Computed values

r²SCAN run on PtNiY (space group Imma, No. 74) finished: average Bader volume of Y = 14.4 Å3, average Bader volume of Ni = 14.3 Å3, average Bader volume of Pt = 21.9 Å3
r2SCAN+rVV10 run on Bi2Sc4SbSe (space group P2/m, No. 10) finished: principal component of the electric field gradient at the antimony site = 0.58 ×10²¹ V/m², η of the EFG at Sb = 0.64, Sb NQCC (absolute value) = 7.62 MHz, position of the highest-frequency peak in the antimony NQR spectrum = 2.14 MHz, principal component of the electric field gradient at the selenium site = 2.06 ×10²¹ V/m², η of the EFG at Se = 0.38
r²SCAN run on ZnPtZr4 (space group I422, No. 97) finished: stiffness coefficient c11 = 174 GPa, stiffness coefficient c12 = 113 GPa, stiffness coefficient c13 = 99.7 GPa, stiffness coefficient c33 = 158 GPa, stiffness coefficient c44 = 35.9 GPa, stiffness coefficient c66 = 8.0 GPa
r2SCAN+rVV10 run on Ca2SrBaSb2O (space group I4mm, No. 107) finished: energy above the convex hull = 4 meV/atom, cohesive energy (E_coh) = 4.35 eV atom⁻¹, theoretical density = 4.65 g cm⁻³, spin-orbit-corrected formation energy per atom = -1.919 eV atom⁻¹
r²SCAN run on AuRbCs2F6 (space group Fm-3m, No. 225) finished: principal component of the electric field gradient at the cesium site = 0.00 ×10²¹ V/m², principal component of the electric field gradient at the rubidium site = 0.018 ×10²¹ V/m², η of the EFG at Rb = 0.00, Rb NQCC (absolute value) = 0.059 MHz, position of the highest-frequency peak in the rubidium NQR spectrum = 0.030 MHz, principal component of the electric field gradient at the gold site = 0.00 ×10²¹ V/m²
r2SCAN+rVV10 run on Ag3Br3F (space group Cmcm, No. 63) finished: imaginary part of the interband dielectric function at 3 eV = 0.60, imaginary part of the interband dielectric function at 5 eV = 3.6
r2SCAN+rVV10 shifted to the HSE06 gap run on C14H18O2 (space group P-1, No. 2) finished: direct absorption edge (α = 1 μm⁻¹) = 4.04 eV, calculated offset of the absorption onset above the band gap = 0.09 eV, direct absorption edge (α = 10 μm⁻¹) = 4.99 eV, absorption coefficient at 589 nm from direct transitions = 0.00 per μm, ideal solar cell efficiency η (thickness L = 0.5 μm, direct absorption) = 0.0 %
r²SCAN run on InNb5 (space group Cmmm, No. 65) finished: g(EF) = 0.78 per eV per atom